Calculated properties

Ge-I, O_i–O_i complex, at the measured lattice, charge 0, Cs symmetry by r2SCAN meta-GGA -> ⟨d(O–Ge)⟩ (other O of the defect pair, 2 neighbors, 64-site cell, 1 k-point) 1.791 angstrom, ⟨d(O–Ge)⟩ over 2 Ge neighbors of one of the two O in the defect (64-site cell, single k-point) 1.789 angstrom, net spin magnetic moment 0 Bohr magnetons